Simulation summary

RhPt2Sn (space group P4/mmm), +2.4% uniaxial strain along [110], other dimensions held by rev-vdW-DF2 -> density of states within about 0.2 eV of the Fermi level 0.649 states/eV per atom, mean Fermi velocity 2.847 10⁵ m/s
diruthenium trisilicide (space group No. 139), in the unit cell of Ru₂Al₃ by MACE-MPA-0 (machine-learned potential) (remark: without LO-TO splitting) -> highest zone-center phonon frequency 333 cm-1
intermetallic RuAu (space group No. 164) by HSE06 -> bulk modulus 203 GPa
MnRhPtAu (space group Pmmm) by PBEsol -> calculated band gap 0.00 eV
Cu₂CdGeSeTe₃ (space group No. 8) by MACE-MPA-0 (machine-learned potential) -> bulk modulus 44 GPa
BaTiAs₂O₈ (space group No. 147) by MS0 -> formation energy -2.27 eV/atom
LaNi₂Ge₂ (lanthanum nickel germanide) (space group No. 139) by r2SCAN -> density of states within about 0.2 eV of the Fermi level 0.771 states/eV per atom
HfTi2GeC4 (space group P3m1) by PBEsol -> mean electron effective mass 0.46 m_e
In₂GaAlSb₂P₂ (space group No. 1) by r2SCAN -> calculated smallest direct gap 1.033 eV
Ba₃SrTa₂O₉ (barium strontium tantalum oxide) (space group No. 164), -1.2% equibiaxial strain in (101̄0) by HISS -> lowest optical phonon at the zone centre (negative if imaginary) -97.72 cm⁻¹
W3Mo (space group P4/mmm) by HSE06 -> calculated band gap 0.00 eV
Pb₂SnS₂Se (space group No. 156) by LDA -> volume 25.0 Å³/atom